Computed values

- LiCrRu2 [Fm-3m]: PBE elastic constant C44 79.41 GPa, Poisson's ratio (Hill average) 0.342, longitudinal speed of sound in a polycrystal 5.946 km/s, transverse speed of sound in a polycrystal 2.917 km/s, elastic Debye temperature 421.9 K
- Mg$_{2}$HgZnO$_{4}$ [P4/mmm]: PBEsol density of states within about 0.2 eV of the Fermi level 0.102 states/eV per atom
- Mo$_{2}$CuCo [P3m1]: MACE-MPA-0 (machine-learned potential) lowest optical phonon at the zone centre (negative if imaginary) 12.83 cm⁻¹
- CuPt-ordered In$_{0.5}$Ga$_{0.5}$Sb [R3m], -2.4% (0001) biaxial strain: PBE lowest optical phonon at the zone centre (negative if imaginary) 33.21 cm⁻¹
- alpha-LiAlO2 [R-3m]: PBE static dielectric constant 12.4
- rutile vanadium dioxide, relaxed from P21/c: PBE density of states within about 0.4 eV of the Fermi level 0.544 states/eV per atom, spin polarisation near the Fermi level 85.24 %, largest spin moment on one atom 0.839 μB, energy relative to the I4/mmm structure 13.28 meV/atom
- Ca2ZrSnO6 [P4/mmm]: r2SCAN theoretical band gap 3.26 eV
- PbSb [P$\bar{6}$m2]: PBEsol lattice constant a 3.344 Å, lattice constant c 5.805 Å, density 9.715 g/cm³, mean distance to the nearest neighbour 3.344 Å
- hcp Co [P63/mmc], -0.8% biaxial strain in the (0001) plane: MEAM (force field) lowest optical phonon at the zone centre (negative if imaginary) 155.8 cm⁻¹
- RuIn3 [P42/mnm], -1.5% uniaxial strain along [001]: HSE06@PBE theoretical smallest direct gap 1.008 eV
- Ho$_{2}$YNi$_{9}$Zn$_{6}$ [P6/mmm]: PBE volume 14.8 Å³/atom
- Zr3Si3N8 [R3], -4.5% biaxial strain in the (0001) plane: LDA hole mass (harmonic mean over directions) 1.844 m_e